{"formula": "amorphous oxide of Ga and Zn in the atomic ratio 5:1", "case": "O atom (neighbours Ga at 1.79 Å (which has 4 O), Ga at 1.96 Å (5 O), Zn at 1.97 Å (4 O)), defect-free, quenched sample 8", "xc": "LAK ΔSCF on r2SCAN geometries", "remark": "not checked against measurements; a learned potential made the glass", "O 1s XPS binding energy shift vs. the mean over O atoms in the defect-free film [eV]": -0.48}
{"formula": "(101)-oriented α-cristobalite SiO2 with a single-silanol surface concentration of 4.9 × 10¹⁴ cm⁻²", "case": "O atom (in a molecule with no bond to the surface; bonded to H and Si; accepting 2 H bonds from O, donating an H bond to O) of intact adsorbed SiMe3(OH), coverage 0.61 per nm²", "xc": "PBEsol ΔSCF on r2SCAN+rVV10 geometries", "remark": "not checked against measurements", "core-level O 1s binding-energy shift (relative to O bonded to H and Si in gaseous SiMe3(OH)) [eV]": -0.08}
{"formula": "a-Ga2O3", "case": "O atom (neighbours Ga at 1.87 Å (which has 4 O), Ga at 1.88 Å (4 O), Ga at 1.92 Å (4 O); 2.56 Å from the defect) at an O vacancy holding one H (charge +1; as H on metal; the missing O was bonded to 3 Ga; nearest metals Ga at 1.9 Å, Ga at 2.2 Å, Ga at 2.6 Å, Ga at 2.7 Å and Ga at 2.9 Å)", "xc": "HSE06 ΔSCF on r2SCAN geometries", "remark": "not checked against measurements; a learned potential made the glass; without the cell's charged background, about 0.2 eV higher per unit of positive charge", "O 1s XPS binding energy shift vs. the mean over O atoms in the defect-free film [eV]": 0.92}
{"formula": "hydroxylated (001) surface of monoclinic HfO2 with 7.6 bridging OH groups per nm²", "case": "O atom (bonded to H and O, and to Hf of the surface) of intact adsorbed H2O2, coverage 0.95 per nm²", "xc": "HSE06 ΔSCF on r2SCAN+rVV10 geometries", "remark": "not checked against measurements; less sure, as electrons probably drifted into a level that the hole pulls down", "O 1s core-electron binding energy shift (ΔCEBE) from the O with bonded neighbours H and O in H2O2 vapour [eV]": -0.79}
{"formula": "a-InGaZnO (In:Ga:Zn = 2:3:1)", "case": "O atom (of those within 4 Å) whose 1s level changes most at an O vacancy holding one H (charge -1; with two electrons trapped on metals)", "xc": "r2SCAN ΔSCF", "remark": "not checked against measurements; a learned potential made the glass; without the cell's charged background, about 0.2 eV higher per unit of positive charge; some sites may ionize in a larger cell; some sites aren't minima in HSE06; some sites include a lasting rearrangement of the glass; most sites are probably less stable than at charge +1", "O 1s BE shift vs. the defect-free film's O mean (average of 30 sites) [eV]": -0.30, "O 1s binding energy minus its mean over O atoms in the defect-free film, lowest of 30 sites [eV]": -1.21, "O 1s core-level shift (CLS) from the mean O 1s BE of the defect-free film, maximum across 30 sites [eV]": 0.83, "mean core-level binding-energy shift ΔE_B of O 1s (4 sites bonded to 2 In and 1 Ga, zero at the O average of the defect-free film) [eV]": -0.35, "mean core-level binding-energy shift ΔE_B of O 1s (3 sites bonded to 2 In and 2 Ga, zero at the O average of the defect-free film) [eV]": 0.32, "O 1s XPS binding-energy shift from the element's average in the defect-free film (mean over the 6 sites with a bonding environment of 2 In, 1 Ga and 1 Zn) [eV]": -0.31}
{"formula": "a-InGaZnO (In:Ga:Zn = 4:1:1)", "case": "O atom (neighbours In at 2.08 Å (which has 4 O), In at 2.19 Å (5 O), In at 2.22 Å (5 O); 2.12 Å from the defect) at an O vacancy with one H 4.0 Å away (charge -1; as H on metal; the missing O was bonded to 4 In; the metals nearest to the vacant site are In at 1.7 Å, In at 1.9 Å, In at 2.0 Å, Zn at 3.7 Å and Ga at 3.8 Å)", "xc": "r2SCAN ΔSCF", "remark": "not checked against measurements; a learned potential made the glass; metals trap two of the electrons, and in HSE06 such forms are almost never as stable as charge +1; without the cell's charged background, about 0.2 eV higher per unit of positive charge", "O 1s XPS binding energy shift vs. the mean over O atoms in the defect-free film [eV]": -0.82}
{"formula": "orthorhombic-phase (100) Hf0.5Zr0.5O2 on top of a-SiO2", "case": "O atom (bonded to 2 Hf at 2.07 to 2.32 Å and 2 Zr at 2.10 to 2.28 Å; 2.5 Å from the defect's centre; 5.4 Å into the orthorhombic Hf0.5Zr0.5O2 from the interface) at an O vacancy (charge 0; 4.5 Å into the orthorhombic Hf0.5Zr0.5O2 from the interface) in a stack", "xc": "PBEsol ΔSCF on HSE06 geometries", "remark": "atoms' shifts narrowly missed their lab check; one small model of the interface; the alloy is an ordered stand-in", "O 1s core-level shift relative to the same atom in the defect-free structure [eV]": 0.04, "initial-state O 1s binding energy shift relative to the same atom in the defect-free structure [eV]": 0.13, "final-state component of the O 1s CLS vs. the same atom in the defect-free cell [eV]": -0.09}
{"formula": "a-InGaZnO4", "case": "O atom (of those within 4 Å) whose 1s level changes most at an O vacancy (charge +2)", "xc": "HSE06 ΔSCF on r2SCAN geometries", "remark": "not checked against measurements; a learned potential made the glass; without the cell's charged background, about 0.2 eV higher per unit of positive charge; some sites include a lasting rearrangement of the glass", "O 1s BE shift vs. the defect-free film's O mean (average of the 3 sites with 3 In as bonded neighbors) [eV]": 0.13, "mean core-level binding-energy shift ΔE_B of O 1s (7 sites bonded to 1 In and 2 Ga, zero at the O average of the defect-free film) [eV]": 0.52, "O 1s XPS binding-energy shift from the element's average in the defect-free film (mean over the 8 sites with a bonding environment of 1 In, 1 Ga and 1 Zn) [eV]": 0.27, "O 1s XPS binding-energy shift from the element's average in the defect-free film (mean over the 11 sites with a bonding environment of 1 In, 1 Ga and 2 Zn) [eV]": 0.63}